| Compound | System | Theory | Remark | Result |
|---|---|---|---|---|
| α-cristobalite SiO₂(101) with 4.9 Q³ silanols/nm² | C atom (in C7H11Ru; bonded to H, 2 C and Ru) of the adsorbed product of the step O-H* + Ru(EtCp)(dmpd) → O-Ru(dmpd)* + EtCpH (dmpd = 2,4-dimethylpentadienyl), coverage = 0.61/nm2 | PBEsol ΔSCF on r2SCAN+rVV10 geometries | not checked against measurements; the product may have lower forms | core-level C 1s binding-energy shift (relative to C bonded to H, 2 C and Ru in gaseous Ru(EtCp)(dmpd), 1.42, 1.43 and 2.20 Å from its heavy neighbours) 0.70 eV |
| bare (0001)-oriented ruthenium surface | C atom (bonded to 3 H and Si; one of 3 alike) of intact adsorbed trimethyl(pyrrolidino)silane, coverage = 0.99/nm2 | PBEsol ΔSCF on r2SCAN+rVV10 geometries | not checked against measurements; the hole is probably overscreened in this small cell; a charge-transfer final state, so the main line may lie higher | core-level C 1s binding-energy shift (relative to C bonded to 3 H and Si in gaseous SiMe3(NC4H8), after adding the adsorbate-free surface's work function) 0.53 eV |